Simulation summary

Calculations on an interface-adjacent H interstitial in the SiO2/GaN(1-100) heterostructure (on the a-SiO2 side, 0.1 Å from interface 1, bonds: 1 O at charge +1, 1 Si at charge -1) with HSE06 (remark: one site in one model; the H stays a proton, with its electrons on the stack's own atoms; its depth differs with its charge; this method missed its lab check) yield an effective correlation energy U_eff at charge state 0 of -1.01 eV.
With HISS, we obtain for the C vacancy (V_C) near the SiO2/4H-SiC(11-20) interface (0.7 Å past interface 1 into 4H-SiC, position bonded to 4 silicon atoms) (remark: one site in one model; the defect moves or rebonds away from this site; includes a wider rearrangement of the stack; the same calculation in HSE06 missed its lab check) an effective correlation energy U_eff at charge state 0 of 1.36 eV and an effective correlation energy U_eff at charge state -1 of 0.16 eV.
Calculations on zinc substituting for aluminum near the interface of amorphous Al2O3 on amorphous InGaZnO4 (within a-Al2O3, 2.0 Å beyond interface 2, first shell of 4 O) with TASK (remark: one site in one model; involves a charge at which the stack's own anions bond to each other; not converged with the cell's size; the same calculation in HSE06 missed its lab check) yield an effective correlation energy U_eff at charge state 0 of 0.57 eV.
Calculations on Cu on Si's site near the interface of pseudomorphic Si0.75Ge0.25 on Si(001) (d = 2.0 Å into Si from interface 1, 4 bonded Si neighbours) with HISS (remark: one site in one model) yield an effective correlation energy U_eff at charge state 0 of 0.45 eV, an effective correlation energy U_eff at charge state -1 of 0.46 eV and an effective correlation energy U_eff at charge state -2 of 0.50 eV.
With HISS, we obtain for aluminum substituting for hafnium near the interface of amorphous HfO2 on amorphous InGaZn4O7 (within a-HfO2, 1.0 Å beyond interface 1, first shell of 5 O) (remark: one site in one model; involves a charge at which the stack's own anions bond to each other; not converged with the cell's size; the same calculation in HSE06 missed its lab check) an effective correlation energy U_eff at charge state 0 of -0.79 eV.
With r²SCAN, we obtain for a near-interface Si vacancy, HfO2/SiO2 on (110) Si (0.8 Å into the Si from interface 1, the upper (110) face of Si against SiO2, at a site bonded to 1 O + 3 Si) (remark: one site in one model; includes a wider rearrangement of the stack; the same calculation in HSE06 missed its lab check) an effective correlation energy U_eff at charge state +1 of -0.31 eV.
Calculations on an N vacancy near the interface of SiO2 on Si3N4 (1.1 Å into the amorphous SiO2 from interface 1, at a site bonded to 3 Si) with HSE06 (remark: one site in one model; the defect moves or rebonds away from this site; its rebonding leaves an atom further out short of a bond; not converged with the cell's size; this method missed its lab check) yield an effective correlation energy U_eff at charge state 0 of 0.97 eV.
Calculations on interstitial-type H defect near the boundary of non-crystalline HfO2 on non-crystalline SiO2 (on the a-HfO2 side, 1.8 Å from interface 1, bonds: 1 O at charge +1, 2 Hf at charge -1) with HISS (remark: one site in one model; the H stays a proton, with its electrons on the stack's own atoms; not converged with the cell's size; its depth differs with its charge; the same calculation in HSE06 missed its lab check) yield an effective correlation energy U_eff at charge state 0 of -2.01 eV.